Compound; Space group; Method; Result
FeCuZn4; Cmmm; r²SCAN; "free-carrier plasma frequency 6.81 eV; vF,rms 8.85 ×10⁵ m/s; ρ0 × λ 10.8 ×10⁻¹⁶ Ω m²; smallest principal plasma frequency 6.52 eV; highest plasma frequency ωp in any direction 7.00 eV; product of bulk resistivity and mean free path (ρ0λ) along the optimal axis 9.80 ×10⁻¹⁶ Ω m²"
Ga3La3Zn; No. 12; r²SCAN; "free-carrier plasma frequency 1.70 eV; vF,rms 2.23 ×10⁵ m/s; ρ0 × λ 42.3 ×10⁻¹⁶ Ω m²; smallest principal plasma frequency 1.63 eV; highest plasma frequency ωp in any direction 1.74 eV; product of bulk resistivity and mean free path (ρ0λ) along the optimal axis 40.8 ×10⁻¹⁶ Ω m²"
GaIr2Y3; No. 123; r²SCAN; "free-carrier plasma frequency 4.83 eV; vF,rms 6.74 ×10⁵ m/s; ρ0 × λ 14.8 ×10⁻¹⁶ Ω m²; smallest principal plasma frequency 4.10 eV; highest plasma frequency ωp in any direction 5.16 eV; product of bulk resistivity and mean free path (ρ0λ) along the optimal axis 13.1 ×10⁻¹⁶ Ω m²"
CuNi3; No. 65; r²SCAN; "free-carrier plasma frequency 6.43 eV; vF,rms 4.17 ×10⁵ m/s; ρ0 × λ 6.11 ×10⁻¹⁶ Ω m²; smallest principal plasma frequency 6.18 eV; highest plasma frequency ωp in any direction 6.88 eV; product of bulk resistivity and mean free path (ρ0λ) along the optimal axis 5.04 ×10⁻¹⁶ Ω m²"
AlC2SeZr4; No. 187; r²SCAN; "free-carrier plasma frequency 3.01 eV; vF,rms 5.51 ×10⁵ m/s; ρ0 × λ 30.0 ×10⁻¹⁶ Ω m²; smallest principal plasma frequency 1.99 eV; highest plasma frequency ωp in any direction 3.41 eV; product of bulk resistivity and mean free path (ρ0λ) along the optimal axis 23.5 ×10⁻¹⁶ Ω m²"
Pd2AuGa4; C2/m; r²SCAN; "free-carrier plasma frequency 6.68 eV; vF,rms 9.64 ×10⁵ m/s; ρ0 × λ 11.2 ×10⁻¹⁶ Ω m²; smallest principal plasma frequency 4.74 eV; highest plasma frequency ωp in any direction 8.17 eV; product of bulk resistivity and mean free path (ρ0λ) along the optimal axis 8.03 ×10⁻¹⁶ Ω m²"
BiYZr; No. 129; r2SCAN+rVV10; "free-carrier plasma frequency 3.25 eV; vF,rms 3.66 ×10⁵ m/s; ρ0 × λ 19.4 ×10⁻¹⁶ Ω m²; smallest principal plasma frequency 1.82 eV; highest plasma frequency ωp in any direction 3.77 eV; product of bulk resistivity and mean free path (ρ0λ) along the optimal axis 14.8 ×10⁻¹⁶ Ω m²"
Ru4Si2Zr; No. 62; r²SCAN; "free-carrier plasma frequency 1.13 eV; vF,rms 1.76 ×10⁵ m/s; ρ0 × λ 75.7 ×10⁻¹⁶ Ω m²; smallest principal plasma frequency 0.95 eV; highest plasma frequency ωp in any direction 1.34 eV; product of bulk resistivity and mean free path (ρ0λ) along the optimal axis 56.0 ×10⁻¹⁶ Ω m²"
CaLaPdPt; No. 216; r²SCAN; "free-carrier plasma frequency 5.04 eV; vF,rms 6.45 ×10⁵ m/s; ρ0 × λ 12.7 ×10⁻¹⁶ Ω m²"
Ba2Ga6RhRu; No. 71; r²SCAN; "free-carrier plasma frequency 1.87 eV; vF,rms 2.62 ×10⁵ m/s; ρ0 × λ 42.3 ×10⁻¹⁶ Ω m²; smallest principal plasma frequency 1.70 eV; highest plasma frequency ωp in any direction 2.07 eV; product of bulk resistivity and mean free path (ρ0λ) along the optimal axis 36.7 ×10⁻¹⁶ Ω m²"
Bi2CaCu2O4Te2; No. 139; r2SCAN+rVV10; "free-carrier plasma frequency 2.83 eV; vF,rms 4.50 ×10⁵ m/s; ρ0 × λ 30.5 ×10⁻¹⁶ Ω m²; smallest principal plasma frequency 1.15 eV; highest plasma frequency ωp in any direction 3.37 eV; product of bulk resistivity and mean free path (ρ0λ) along the optimal axis 22.4 ×10⁻¹⁶ Ω m²"
SnTaTi; No. 139; r²SCAN; "free-carrier plasma frequency 3.02 eV; vF,rms 3.68 ×10⁵ m/s; ρ0 × λ 20.8 ×10⁻¹⁶ Ω m²; smallest principal plasma frequency 3.01 eV; highest plasma frequency ωp in any direction 3.05 eV; product of bulk resistivity and mean free path (ρ0λ) along the optimal axis 19.7 ×10⁻¹⁶ Ω m²"
AgAl3La2; No. 8; r²SCAN; "free-carrier plasma frequency 2.00 eV; vF,rms 3.31 ×10⁵ m/s; ρ0 × λ 45.4 ×10⁻¹⁶ Ω m²; smallest principal plasma frequency 1.87 eV; highest plasma frequency ωp in any direction 2.24 eV; product of bulk resistivity and mean free path (ρ0λ) along the optimal axis 36.1 ×10⁻¹⁶ Ω m²"
Ca3P2Rh; No. 62; r²SCAN; "free-carrier plasma frequency 2.07 eV; vF,rms 3.49 ×10⁵ m/s; ρ0 × λ 41.7 ×10⁻¹⁶ Ω m²; smallest principal plasma frequency 0.54 eV; highest plasma frequency ωp in any direction 3.45 eV; product of bulk resistivity and mean free path (ρ0λ) along the optimal axis 15.7 ×10⁻¹⁶ Ω m²"
Cd6O8Rh; No. 225; r²SCAN; "free-carrier plasma frequency 1.00 eV; vF,rms 1.60 ×10⁵ m/s; ρ0 × λ 81.3 ×10⁻¹⁶ Ω m²; spin polarization of the current -99 %"
AcS4Y2; No. 63; r²SCAN; "free-carrier plasma frequency 2.52 eV; vF,rms 4.80 ×10⁵ m/s; ρ0 × λ 42.2 ×10⁻¹⁶ Ω m²; smallest principal plasma frequency 1.55 eV; highest plasma frequency ωp in any direction 3.70 eV; product of bulk resistivity and mean free path (ρ0λ) along the optimal axis 22.0 ×10⁻¹⁶ Ω m²"
Ba3Sr2InAl5; P-6m2; r²SCAN; "free-carrier plasma frequency 1.92 eV; vF,rms 2.62 ×10⁵ m/s; ρ0 × λ 40.3 ×10⁻¹⁶ Ω m²; smallest principal plasma frequency 1.85 eV; highest plasma frequency ωp in any direction 1.95 eV; product of bulk resistivity and mean free path (ρ0λ) along the optimal axis 38.0 ×10⁻¹⁶ Ω m²"
La2Pd4PtGe3; P-4m2; r²SCAN; "free-carrier plasma frequency 4.58 eV; vF,rms 5.32 ×10⁵ m/s; ρ0 × λ 13.2 ×10⁻¹⁶ Ω m²; smallest principal plasma frequency 2.84 eV; highest plasma frequency ωp in any direction 5.24 eV; product of bulk resistivity and mean free path (ρ0λ) along the optimal axis 10.2 ×10⁻¹⁶ Ω m²"
FeHfPt2; No. 139; r²SCAN; "free-carrier plasma frequency 5.08 eV; vF,rms 5.90 ×10⁵ m/s; ρ0 × λ 12.3 ×10⁻¹⁶ Ω m²; smallest principal plasma frequency 4.49 eV; highest plasma frequency ωp in any direction 6.09 eV; product of bulk resistivity and mean free path (ρ0λ) along the optimal axis 9.29 ×10⁻¹⁶ Ω m²"
CuIrO5Sr; No. 15; r2SCAN+U; "free-carrier plasma frequency 0.21 eV; vF,rms 0.96 ×10⁵ m/s; smallest principal plasma frequency 0.08 eV; highest plasma frequency ωp in any direction 0.26 eV; product of bulk resistivity and mean free path (ρ0λ) along the optimal axis 754 ×10⁻¹⁶ Ω m²"
CaCuNi4; No. 187; r²SCAN; "free-carrier plasma frequency 4.01 eV; vF,rms 3.54 ×10⁵ m/s; ρ0 × λ 13.2 ×10⁻¹⁶ Ω m²; smallest principal plasma frequency 3.95 eV; highest plasma frequency ωp in any direction 4.13 eV; product of bulk resistivity and mean free path (ρ0λ) along the optimal axis 12.8 ×10⁻¹⁶ Ω m²"
Al9Ir3Y2; No. 63; r²SCAN; "free-carrier plasma frequency 3.40 eV; vF,rms 4.93 ×10⁵ m/s; ρ0 × λ 22.2 ×10⁻¹⁶ Ω m²; smallest principal plasma frequency 2.42 eV; highest plasma frequency ωp in any direction 3.92 eV; product of bulk resistivity and mean free path (ρ0λ) along the optimal axis 17.1 ×10⁻¹⁶ Ω m²"
AsLaNi; No. 194; r²SCAN; "free-carrier plasma frequency 2.44 eV; vF,rms 3.94 ×10⁵ m/s; ρ0 × λ 33.6 ×10⁻¹⁶ Ω m²; smallest principal plasma frequency 1.58 eV; highest plasma frequency ωp in any direction 2.77 eV; product of bulk resistivity and mean free path (ρ0λ) along the optimal axis 26.9 ×10⁻¹⁶ Ω m²"
C10H8AgN2O10V4; No. 2; r2SCAN+rVV10; "free-carrier plasma frequency 0.62 eV; vF,rms 1.59 ×10⁵ m/s; ρ0 × λ 208 ×10⁻¹⁶ Ω m²; smallest principal plasma frequency 0.01 eV; highest plasma frequency ωp in any direction 1.06 eV; product of bulk resistivity and mean free path (ρ0λ) along the optimal axis 70.2 ×10⁻¹⁶ Ω m²"
Au2TiV5; No. 115; r²SCAN; "free-carrier plasma frequency 2.34 eV; vF,rms 1.84 ×10⁵ m/s; ρ0 × λ 18.2 ×10⁻¹⁶ Ω m²; smallest principal plasma frequency 2.21 eV; highest plasma frequency ωp in any direction 2.60 eV; product of bulk resistivity and mean free path (ρ0λ) along the optimal axis 15.6 ×10⁻¹⁶ Ω m²"
Ca3In2Pd4; No. 12; r²SCAN; "free-carrier plasma frequency 4.99 eV; vF,rms 6.85 ×10⁵ m/s; ρ0 × λ 14.1 ×10⁻¹⁶ Ω m²; smallest principal plasma frequency 3.61 eV; highest plasma frequency ωp in any direction 6.34 eV; product of bulk resistivity and mean free path (ρ0λ) along the optimal axis 9.29 ×10⁻¹⁶ Ω m²"
Ni4P16W; No. 15; r²SCAN; "free-carrier plasma frequency 1.89 eV; vF,rms 2.20 ×10⁵ m/s; ρ0 × λ 34.0 ×10⁻¹⁶ Ω m²; smallest principal plasma frequency 1.35 eV; highest plasma frequency ωp in any direction 2.12 eV; product of bulk resistivity and mean free path (ρ0λ) along the optimal axis 27.0 ×10⁻¹⁶ Ω m²"
Ba8Sr3; No. 12; r²SCAN; "free-carrier plasma frequency 0.93 eV; vF,rms 1.87 ×10⁵ m/s; ρ0 × λ 119 ×10⁻¹⁶ Ω m²; smallest principal plasma frequency 0.83 eV; highest plasma frequency ωp in any direction 1.00 eV; product of bulk resistivity and mean free path (ρ0λ) along the optimal axis 106 ×10⁻¹⁶ Ω m²"
Ga2LaRu2Y; No. 164; r²SCAN; "free-carrier plasma frequency 4.20 eV; vF,rms 4.87 ×10⁵ m/s; ρ0 × λ 14.8 ×10⁻¹⁶ Ω m²; smallest principal plasma frequency 3.38 eV; highest plasma frequency ωp in any direction 4.56 eV; product of bulk resistivity and mean free path (ρ0λ) along the optimal axis 12.7 ×10⁻¹⁶ Ω m²"
CoNiAs; P4/nmm; r²SCAN; "free-carrier plasma frequency 2.43 eV; vF,rms 3.27 ×10⁵ m/s; ρ0 × λ 28.1 ×10⁻¹⁶ Ω m²; smallest principal plasma frequency 2.35 eV; highest plasma frequency ωp in any direction 2.47 eV; product of bulk resistivity and mean free path (ρ0λ) along the optimal axis 27.5 ×10⁻¹⁶ Ω m²"
Au2Ba3In4; No. 12; r²SCAN; "free-carrier plasma frequency 2.62 eV; vF,rms 3.46 ×10⁵ m/s; ρ0 × λ 28.5 ×10⁻¹⁶ Ω m²; smallest principal plasma frequency 1.99 eV; highest plasma frequency ωp in any direction 3.40 eV; product of bulk resistivity and mean free path (ρ0λ) along the optimal axis 17.8 ×10⁻¹⁶ Ω m²"
CaIn4Ru; No. 63; r²SCAN; "free-carrier plasma frequency 4.08 eV; vF,rms 4.81 ×10⁵ m/s; ρ0 × λ 15.2 ×10⁻¹⁶ Ω m²; smallest principal plasma frequency 3.40 eV; highest plasma frequency ωp in any direction 4.87 eV; product of bulk resistivity and mean free path (ρ0λ) along the optimal axis 10.8 ×10⁻¹⁶ Ω m²"